First-principles data

DFT-r2SCAN predicts that a Sr<sub>2</sub>CeO<sub>4</sub>(010) slab (Pbam, #55) has a surface energy per unit area of 1.0 J/m^2. DFT-r2SCAN gives a ZrTa<sub>2</sub>C<sub>2</sub>(103) slab (Immm, #71) a surface energy per unit area of 2.2 J/m^2. DFT-r2SCAN predicts that a La<sub>16</sub>IrSi<sub>11</sub>(201) slab (P-4, #81) has a surface energy per unit area of 1.0 J/m^2. DFT-r2SCAN gives an YAlTeO<sub>6</sub>(2-1-12) slab (P312, #149) a surface energy per unit area of 1.4 J/m^2. DFT-r2SCAN predicts that a HoTl(110) slab (Pm-3m, #221) has a surface energy per unit area of 0.8 J/m^2. DFT-r2SCAN gives the (101) surface of NaSmGeO4 (Pnma) a surface energy per unit area of 1.0 J/m^2. DFT-r2SCAN predicts that a Mg<sub>8</sub>Cd<sub>15</sub>GeS<sub>24</sub>(11-1) slab (P1, #1) has a surface energy per unit area of 0.4 J/m^2. DFT-r2SCAN predicts that a La<sub>8</sub>Sc<sub>7</sub>RhO<sub>24</sub>(1-10) slab (P-1, #2) has a surface energy per unit area of 1.3 J/m^2. DFT (LDA) predicts that a SbAs(01-15) slab (R3m, #160) has a surface energy per unit area of 0.5 J/m^2. DFT-PBEsol predicts that a CoNiSi<sub>4</sub>(0001) slab (R-3m, #166) (spin-unpolarized) has a surface energy per unit area of 1.5 J/m^2. DFT-r2SCAN predicts that a TmBiO<sub>3</sub>(01-12) slab (R3c, #161) has a surface energy per unit area of 0.8 J/m^2. DFT-r2SCAN predicts that the (001) surface of Sc6Cu2O (P21/c) has a surface energy per unit area of 1.6 J/m^2.